DFT results

ferroelectric lithium niobate [R3c], Gd_Li by hybrid DFT (HSE06) (remark: a further charge may be stable) -> most positive stable charge state 2 e, minimum stable charge q_min 0.00 e
adsorbed CH on the (100) surface of iridium, 1.19 nm² of surface per periodic cell by optB88-vdW//rev-vdW-DF2 (remark: the surface itself rearranges; a forced packing, past saturation) -> average formation energy per adsorbate at a coverage of 14.3 nm⁻², relative to gas-phase CH4 and H2 1.37 eV
α-cristobalite SiO2(101) with 4.9 single silanols per nm², Sb atom (in C5H14OSbSiTe; bonded to O and Te, and to O of the surface) of the adsorbed product of the step O-Sb(OEt)2* + Te(SiMe3)2 → O-Sb(OEt)(Te(SiMe3))* + SiMe3(OEt) (earlier: Sb(OEt)3 binds at O-H and loses OEt as EtOH), coverage 0.61 per nm² by r²SCAN ΔSCF on r²SCAN+rVV10 geometries (remark: its lab check passed, but had no case like this; its calibration, in a metal, may not carry over; the product may have lower forms; less sure, as electrons probably drifted into a level that the hole pulls down) -> Sb 3d5/2 BE (vs. E_vac of the adsorbate-free surface, one-point calibration to experiment) 535.76 eV
Σ9 (771)/(-5-57)[1-10] asymmetric tilt grain boundary in rock-salt MgO by DFT-PBEsol (remark: not checked against measurements) -> interfacial work of separation 2.56 J/m2